r2SCAN+rVV10 gives CoPSe (space group P21/c, no. 14) an atomic volume of 14.7 A^3/atom.

MEAM (force field) predicts that the (001) surface of CoPt2 (space group Cmcm) (7.6 Å film) has a surface energy per unit area of 2.33 J/m².

optB86b-vdW predicts that a neutral Ga vacancy (next to 1 Fe, 9 Ga and 1 Mn) in Ga12FeMn (space group Amm2, no. 38) (pure-element reservoirs, 28-atom supercell) (remark: doubtful: it includes the strain energy of another functional's geometry) has a ΔEf of -0.35 eV.

DFT-PBEsol gives a neutral La-on-Zn antisite (8-fold site) in La2Au3Zn6 (space group P31m) (33-atom cell) an average DOS within approximately ±0.4 eV of the Fermi level of 0.551 states/eV per atom.

vdW-DF-cx gives the (110) face of β-AlPt (6.5 Å thick layer) an electron work function of 4.91 eV.

MS-B86bl predicts that ordered AgPtAl0.5Ga0.5 (space group Pm, no. 6) (remark: doubtful: it includes the strain energy of another functional's geometry) has an alloy formation enthalpy from the Pmc21 parent compounds Ag4AlGa and Pt4AlGa of -65.49 meV per atom.

DFT-PBEsol predicts that Sb substituting for Zn in Hg3ZnS4 (space group P-43m) (1 in 4) has a ΔE_sub of 2.48 eV.

LAK gives the (010) face of Pb4CaS5 (space group Immm, no. 71) (8.8 Å thick layer) an E_vac − E_VBM of 4.63 eV.

BEEF-vdW gives a neutral Pt-on-Al antisite (next to 6 Al, 4 Cu and 2 Pt) in Al3Cu2Pt3 (space group P4mm, no. 99) (supercell size: 32 atoms) an average DOS within approximately ±0.4 eV of the Fermi level of 0.373 states/eV per atom.

hybrid DFT (HSE06) gives a neutral Zn vacancy (site 4 of 8) in ordered ZnS0.375Se0.375Te0.25 (space group P3m1, no. 156) (pure-element reservoirs, 48-atom supercell) (remark: doubtful: it includes the strain energy of another functional's geometry) a ΔEf of 3.83 eV.

DFT-PBEsol predicts that a neutral S-on-As antisite in Sn4AsSeS2 (space group P2/m, no. 10) (pure-element reservoirs, 32-atom supercell) has a ΔEf of -0.98 eV.

OFR2 predicts that a Si-for-Al substitution in AlPtRhHf (space group I-4m2, no. 119) (1 out of 8) has a ΔE_sub of 0.96 eV.

DFT (r2SCAN) gives a neutral Te vacancy (site 2 of 2) in PtLa8As3Te4 (space group R-3m, no. 166) (pure-element reservoirs, 32-atom supercell) a ΔEf of 4.42 eV.

DFT (r2SCAN) gives the (11-20) surface of HfTiNi2Si2 (space group R3m) (6.0 Å film) a surface energy per unit area of 2.53 J/m².

DFT (LDA) predicts that SnGe (space group P63/mmc) has an atomic volume of 27.2 A^3/atom.

DFT-PBEsol gives In2Au5Sb2 (space group P-3m1, no. 164) an atomic volume of 21.9 A^3/atom.

optB88-vdW gives an Ag-for-Zr substitution in ordered Zr0.5Ti0.5Se2 (space group P2/m, no. 10) (1 out of 4) an average DOS within approximately ±0.4 eV of the Fermi level of 0.346 states/eV per atom.

PET-MAD-S 1.6 (machine-learned potential) predicts that Ga4Pt3PdLa3 (space group Imm2, no. 44) has a transverse sound velocity vt of the polycrystalline aggregate of 1.295 km/s and a Debye temperature ΘD from the average sound velocity of 157.4 K.

optB88-vdW predicts that Cd substituting for In in LaPd3In2 (space group P63/mmc) (25% Cd) has an average DOS within approximately ±0.4 eV of the Fermi level of 0.530 states/eV per atom.

DFT (LDA) predicts that the (010) surface of Ag2GeSTe2 (space group Cmc21) (10.9 Å film) (remark: doubtful: it includes the strain energy of another functional's geometry) has a surface energy per unit area of 0.30 J/m².

optPBE-vdW gives AgCa5 (space group C2/m, no. 12) an average DOS within approximately ±0.4 eV of the Fermi level of 1.141 states/eV per atom.

DFT-PBEsol predicts that a (100) film of MgY2S3 (about 8 Å thick ({110} on the underlying cubic axes), with La for the outermost Y) has a mean distance to the closest neighbouring atom of 2.604 angstrom, a separation of the outermost nuclei along the surface normal of 6.137 angstrom and a minimum distance d_min from a substitution site to any atom in the rest of the slab of 2.764 angstrom.

DFT-PBEsol gives the (010) surface of VNiGe (space group P21/m) (10.1 Å film) an electron work function of 4.70 eV.

DFT (LDA) gives a Ta-for-Ti substitution (14-fold site) in RuTi3 (space group P4/mmm, no. 123) (1 out of 24) an average DOS within approximately ±0.4 eV of the Fermi level of 1.168 states/eV per atom.